First-principles data

* BaIn$_{2}$Si$_{2}$ (space group Cmcm): r²SCAN density of electronic states at ε$_{F}$ 0.19 per eV per atom
* Y$_{3}$Zn$_{2}$ (space group P4/mbm): r²SCAN density of electronic states at ε$_{F}$ 0.51 per eV per atom
* Hf$_{4}$NiC$_{2}$ (space group Cmcm): r²SCAN density of electronic states at ε$_{F}$ 0.40 per eV per atom
* Ti$_{6}$PtAs$_{2}$ (space group P$\bar{6}$2m): r²SCAN density of electronic states at ε$_{F}$ 0.73 per eV per atom